Computed values

At the SOGGA level, La2Zn2SiGe [C2221] shows a V/N of 21.7 Å³/atom.
According to DFT-PBEsol, ordered Ta₁.₅Nb₀.₅Au [Fmm2] has a density of states within about 0.4 eV of the Fermi energy of 0.857 states/eV per atom and a ΔH_mix relative to Nb₂Au (I4/mcm) and Ta₂Au (I4/mcm) of -0.839 meV/atom.
At the DFT-r2SCAN level, BaNiAuP (101) [P4/nmm] (11.0 Å thick) shows a density of states within about 0.2 eV of the Fermi energy of 0.537 states/eV per atom.
At the r2SCAN+SOC level, a Cu-for-Ru substitution (Cu(Ru)) in marcasite-type ruthenium dinitride (1 out of 8) shows a density of states within about 0.4 eV of the Fermi energy of 0.407 states/eV per atom.
At the r2SCAN+SOC level, ordered YGa₀.₂Al₀.₈ (110) [P4/mmm] (5.0 Å thick) shows a density of states within about 0.2 eV of the Fermi energy of 0.733 states/eV per atom.
At the MACE-MPA-0 (machine-learned potential) level, a Ti-for-Ta substitution (Ti(Ta)) in TaWGe [P31m] (1 out of 9) shows a substitutional energy of -0.62 eV.
According to HSE06+D3, a sheet of ordered Hf₀.₇₅Zr₀.₂₅S₀.₅Se₁.₅ [Pm] (1-layer-thick film) has a computed direct gap Eg,dir of 1.382 eV.
At the DFT-r2SCAN level, a neutral Rh monovacancy (V(Rh)) (4-fold site) in Rh₅PdSe₈ [I-4m2] (supercell of 28 atoms) shows an average outward displacement of the defect's nearest neighbors of 0.022 Å and a maximum change in position of a host atom of 0.058 Å.
According to DFT-HSE06, Nb₂IrPdSi₂ (010) [Pmc2₁] (7.3 Å thick) has a density of states within about 0.2 eV of the Fermi energy of 0.588 states/eV per atom.
At the optB88-vdW level, a neutral Ga monovacancy (V(Ga)) (site 3 of 4) in CuGa₅Te₈ [C2] (42 atoms per supercell, pure elements as reference) (remark: doubtful: it includes the strain energy of another functional's geometry) shows a ΔEf of 1.53 eV.
According to DFT-r2SCAN, Mg₆TlIn₃Ga₆ [C2] (remark: doubtful: it includes the strain energy of another functional's geometry) has an E_form of -0.04 eV atom⁻¹.
At the SOGGA level, Y₄RhNi (001) [C2/c] (5.0 Å thick) shows a density of states within about 0.2 eV of the Fermi energy of 1.024 states/eV per atom.
At the r2SCAN+D3(BJ)-ATM level, BiAlTe₃ (010) [P2₁/m] (12.4 Å thick) shows a CBM depth below vacuum of 4.11 eV.
According to DFT-PBEsol, SrNi₂Si₂N (100) [I4/mmm] (3.8 Å thick) has a specific surface energy of 1.53 J/m².
At the r2SCAN+D3(BJ)-ATM level, a neutral Cd vacancy (next to 4 Se) in Mg2Cd2Se3Te [R3m] (32-atom cell) (remark: doubtful) shows a cell spin magnetic moment of 0.314 μB and a maximum local spin moment of 0.199 μB.
According to HSE06+D3(BJ), a sheet of USbAsO₆ [Cm] (1-layer-thick film) (remark: doubtful) has a CBM depth below vacuum of 3.20 eV.